Sc6TaNbO14 (space group C2, No. 5); PBEsol0 (remark: doubtful: it includes the strain energy of another functional's geometry); energy of mixing from Sc3TaO7 and Sc3NbO7 in the C2221 structure: -0.184 meV/atom